Computed values

Within r2SCAN+rVV10 shifted to the HSE06 gap, UAgBa2S5 [Cmc2_1] is found to have a refractive index in the long-wavelength limit of 2.50, an electronic part of the relative permittivity (εel) of 6.23, an index of refraction at 589 nm of 2.78, a long-wavelength refractive-index anisotropy of 0.248, a birefringence Δn at 589 nm of 0.373 and a photon energy hν at the 1 per micron onset of direct absorption of 1.54 eV. Within r2SCAN+rVV10, TiSeO3F2 [P2_1/c] is found to have a hole effective mass along the b axis of 3.2 mₑ, a c-axis hole effective mass of 3.8 mₑ and a mh* (⊥ bc plane) of 4.4 mₑ.